Simulation summary

According to r²SCAN, Mo5Ge3 (I4/mcm, #140) (face: (1 1 0), rich: Ge) has an E_surf of the energetically preferred (110) termination in the Ge-rich limit of 1.31 J m⁻² and a WF of the (110) termination with the lowest surface energy at the Ge-rich chemical potential limit of 4.77 eV.